Crystal	System	Theory	Remark	Result
1H-MoSe2 monolayer, free-standing, with one top-side Se point vacancy and one V atom	in its adsorbed configuration, reached from the upper face	r²SCAN+rVV10	-	net atomic charge of V from Bader analysis 0.87 e; site-projected moment of V (Hirshfeld scheme) 1.85 μ_B; net magnetic moment (spin) 1 μ_B; nearest-neighbor V–Mo distance 2.56 Å; nearest-neighbor V–Se distance 2.83 Å
amorphous Ru50Ta50 with one added V atom	relaxed from the largest voids, site-averaged	DFT-r2SCAN	a learned potential made the glass	electrons lost by V at the lowest-barrier hop's transition state (Bader analysis) 0.67 e; Bader volume of V at the transition state of the easiest hop 11.3 Å3; μ(V) at the saddle point, lowest-barrier hop 0.2 μ_B; minimum V–neighbour separation at the saddle point of the most facile hop 2.29 Å